With PBE, we obtain for SV⁰ in 3C-SiC at (+0.8, +0.8, 0)% strain a zero-phonon transition energy of 0.6892 eV, a Huang-Rhys (HR) factor S of 2.11 and a permanent dipole moment change Δμ_z of -1.90 D.

With ΔSCF r²SCAN, we obtain for the OV⁰ defect with cap-site Sn in 3C-SiC strained by (+1.6%, +1.2%, −1.2%) a zero-phonon transition energy of 1.012 eV.